Simulation summary

Crystal	Symmetry	Case	Functional	Remark	Result
Rh<sub>4</sub>PtGa<sub>5</sub>(110) surface	No. 123	8.3 Å film	DFT (PBEsol)	-	density of states within about 0.2 eV of the Fermi level 0.471 states/eV per atom
Fe<sub>3</sub>Co<sub>2</sub>	No. 139	-	r2SCAN meta-GGA	-	density of states within about 0.2 eV of the Fermi level 0.421 states/eV per atom; spin polarisation near the Fermi level -36.43 %; largest spin moment on one atom 3.020 μB
Zr<sub>3</sub>C	-	(11-20) slab, about 8 Å thick, with Ta for the outermost Zr	DFT (PBEsol)	-	density of states within about 0.2 eV of the Fermi level 1.175 states/eV per atom
Ti<sub>3</sub>FeRh<sub>2</sub>	No. 123	-	rMS-RPBEl	-	density of states within about 0.2 eV of the Fermi level 0.806 states/eV per atom
In2Au2Sn	P21/m	(010) surface, 9.4 Å film	BEEF-vdW	doubtful	density of states within about 0.2 eV of the Fermi level 0.474 states/eV per atom
Ta<sub>8</sub>Pd(100) surface	No. 139	9.6 Å film	r2SCAN meta-GGA	-	density of states within about 0.2 eV of the Fermi level 0.987 states/eV per atom
Nb5Se2	I4/mmm	sheet, 1 layer	rVV10	-	density of states within about 0.2 eV of the Fermi level 0.827 states/eV per atom
Hf4CuGa	P4/mcc	(101) surface, 6.1 Å film	optB88-vdW	-	density of states within about 0.2 eV of the Fermi level 1.128 states/eV per atom
Ca<sub>2</sub>NiCuSn<sub>4</sub>(010) surface	No. 38	8.7 Å film	BEEF-vdW	-	density of states within about 0.2 eV of the Fermi level 0.513 states/eV per atom
CaMgIn	P4/nmm	(100) surface, 8.9 Å film	r²SCAN+SOC	-	density of states within about 0.2 eV of the Fermi level 0.507 states/eV per atom
ScHfN(11-20) surface	No. 156	4.8 Å film	optB88-vdW	-	density of states within about 0.2 eV of the Fermi level 1.173 states/eV per atom
CaLa2Ni4Ga2	C2/m	-	BEEF-vdW	-	density of states within about 0.2 eV of the Fermi level 0.659 states/eV per atom
CaLaSe<sub>2</sub>(001) surface	No. 141	11.9 Å film	HSE06 hybrid DFT	doubtful: the k-mesh, or the interpolation on it, may be too coarse	density of states within about 0.2 eV of the Fermi level 0.266 states/eV per atom
RhNi2Te6	P-31m	-	optPBE-vdW	-	density of states within about 0.2 eV of the Fermi level 0.454 states/eV per atom
BaPdCuSb<sub>2</sub>(100) surface	No. 129	4.7 Å film	HSE06 hybrid DFT	doubtful	density of states within about 0.2 eV of the Fermi level 0.296 states/eV per atom
Ta2Fe3Co	-	(10-10) film, about 12 Å thick (on the ordered crystal's own axes), with Mn for the outermost Fe	HSE03	-	density of states within about 0.2 eV of the Fermi level 0.634 states/eV per atom; spin polarisation near the Fermi level 9.60 %; largest spin moment on one atom 3.898 μB
Ag2V3S6Te	P-62m	(10-10) surface, 4.7 Å film	DFT (PBEsol)	-	density of states within about 0.2 eV of the Fermi level 0.544 states/eV per atom
LaYPd<sub>2</sub>In<sub>4</sub>	No. 38	-	r2SCAN meta-GGA	-	density of states within about 0.2 eV of the Fermi level 0.570 states/eV per atom
LaAu2Ag2	I4/mmm	-	EV93	-	density of states within about 0.2 eV of the Fermi level 0.415 states/eV per atom
La<sub>4</sub>PdNi(101) surface	No. 124	4.7 Å film	DFT (PBEsol)	-	density of states within about 0.2 eV of the Fermi level 1.419 states/eV per atom
SnTe<sub>2</sub>(11-20) surface	No. 164	10.7 Å film	optPBE-vdW	-	density of states within about 0.2 eV of the Fermi level 0.745 states/eV per atom
NbW<sub>4</sub>(110) surface	No. 12	12.7 Å film	HSE06 hybrid DFT	-	density of states within about 0.2 eV of the Fermi level 0.469 states/eV per atom
CoNiCu<sub>2</sub>(11-20) surface	No. 156	3.7 Å film	DFT (PBEsol)	-	density of states within about 0.2 eV of the Fermi level 1.073 states/eV per atom; spin polarisation near the Fermi level -68.23 %; largest spin moment on one atom 1.946 μB
Ta(0001) surface	No. 194	9.3 Å film	r2SCAN meta-GGA	-	density of states within about 0.2 eV of the Fermi level 1.165 states/eV per atom
LuCu<sub>2</sub>Si<sub>2</sub>	No. 139	-	rev-vdW-DF2	-	density of states within about 0.2 eV of the Fermi level 0.207 states/eV per atom
NiAu<sub>4</sub>(110) surface	No. 87	8.9 Å film	DFT (PBEsol)	-	density of states within about 0.2 eV of the Fermi level 0.554 states/eV per atom
Ba<sub>2</sub>CuO<sub>4</sub>(001) surface	No. 139	12.8 Å film	r²SCAN+D3(BJ)-ATM	-	density of states within about 0.2 eV of the Fermi level 0.519 states/eV per atom
CaAg<sub>2</sub>In(110) surface	No. 225	9.8 Å film	HSEsol	-	density of states within about 0.2 eV of the Fermi level 0.431 states/eV per atom
Mg<sub>4</sub>PtPdGe<sub>2</sub>	-	(11-20) slab, about 9 Å thick, with Zn for the outermost Mg	DFT (PBEsol)	-	density of states within about 0.2 eV of the Fermi level 0.263 states/eV per atom
Ta<sub>3</sub>Mo<sub>2</sub>Rh	No. 65	-	r²SCAN+SOC	-	density of states within about 0.2 eV of the Fermi level 0.396 states/eV per atom
NiNbGe2	P4/nmm	(101) surface, 10.1 Å film	HSE06 hybrid DFT	-	density of states within about 0.2 eV of the Fermi level 0.344 states/eV per atom; spin polarisation near the Fermi level 7.91 %; largest spin moment on one atom 0.617 μB
Ag<sub>4</sub>Cu(001) surface	No. 15	4.6 Å film	r²SCAN+rVV10	doubtful	density of states within about 0.2 eV of the Fermi level 0.255 states/eV per atom